First-principles data

Cr2MoO9 (No. 65) | PBE | average volume per atom: 13.7 Å³ per atom
NaO3Cl (P21/m) | PBEsol | lowest Γ-point phonon frequency excluding acoustic modes (imaginary reported as negative): 31.59 1/cm | direction-averaged optical dielectric constant: 2.465 | static refractive index n(0) averaged over directions: 1.570 [experiment: NaO3Cl (P213): electronic permittivity = 2.26 (square of refractive index, labelled sodium D line); NaO3Cl (phase not stated): refractive index = 1.513 (cubic)]